DFT results

[r2SCAN] Σ = 5 (210) symmetric tilt boundary about [001] in fcc copper decorated with substitutional tantalum, one Ta atom per 0.14 nm² of boundary, pulled along its normal at 0 K with the lateral lattice held, 30-site bicrystal 3.6 Å across at its narrowest with boundaries 12 Å apart (remark: not checked against measurements): theoretical tensile strength change compared with the solute-free boundary = 14.7 %
[PBEsol] Pb substituting for Au at the Σ7 (321)[-111] symmetric tilt grain boundary in fcc Au, one Pb atom per 0.32 nm² of boundary, pulled along its normal at 0 K with the lateral lattice held, 44-site bicrystal 5.1 Å across at its narrowest with boundaries 12 Å apart (remark: not checked against measurements; the boundary with Pb gave way in part first, so it may depend much on the loading steps): theoretical tensile strength change compared with the solute-free boundary = -23.2 %
[RPBE] Zr substituting for Al at the Σ5 (210)[001] symmetric tilt grain boundary in CsCl-type NiAl, one Zr atom per 0.37 nm² of boundary, pulled along its normal at 0 K with the lateral lattice held, 88-site bicrystal 5.7 Å across at its narrowest with boundaries 14 Å apart (remark: not checked against measurements; too small to tell from the scatter between runs): theoretical tensile strength change compared with the solute-free boundary = -0.6 %